Task: estimate the r²SCAN result for Y3GaC (Pm-3m) (on the lattice of Y3PbC).
Answer: nearest-neighbor distance averaged over all atoms 2.657 angstrom and mean distance between the gallium site and the 12 closest atoms 3.470 angstrom